{"formula": "monoclinic BaMgB2O5", "sg": "C2", "xc": "r2SCAN+rVV10", "formation energy from the elements [eV/atom]": -2.94}
{"formula": "rhombohedral K2Sn2O3", "xc": "r2SCAN meta-GGA", "formation energy from the elements [eV/atom]": -1.58}
{"formula": "tetragonal K2HgSnTe4", "sg": "I-42m", "xc": "HSE06 hybrid DFT", "formation energy from the elements [eV/atom]": -0.67}
{"formula": "orthorhombic Y3TcRuSi3", "sg": "Cmc21", "xc": "r2SCAN meta-GGA", "formation energy from the elements [eV/atom]": -0.84}
{"formula": "trigonal Hf2BiH2", "sg": "P-3m1", "xc": "rev-vdW-DF2", "formation energy from the elements [eV/atom]": -0.21}
{"formula": "rhombohedral K2B12H3Br9", "sg": "R3", "xc": "r2SCAN meta-GGA", "formation energy from the elements [eV/atom]": -0.69}
{"formula": "KCu2Si", "sg": "R-3m", "xc": "r2SCAN meta-GGA", "formation energy from the elements [eV/atom]": -0.08}
{"formula": "hexagonal Rb3Sb", "sg": "P63/mmc", "xc": "r2SCAN meta-GGA", "formation energy from the elements [eV/atom]": -0.51}
{"formula": "K2NaZn3P3", "sg": "P-6m2", "xc": "r2SCAN meta-GGA", "formation energy from the elements [eV/atom]": -0.56}
{"formula": "tetragonal NaBa2H2I3", "sg": "I4/mmm", "xc": "r2SCAN meta-GGA", "formation energy from the elements [eV/atom]": -1.43}
{"formula": "rhombohedral ScAlO3", "sg": "R3c", "xc": "GGA-PBEsol", "formation energy from the elements [eV/atom]": -3.32}
{"formula": "orthorhombic Rb2O2", "sg": "Immm", "xc": "r2SCAN+rVV10", "formation energy from the elements [eV/atom]": -1.19, "measured": "formation enthalpy -118.1 kcal/mol, or -1.28 eV/atom"}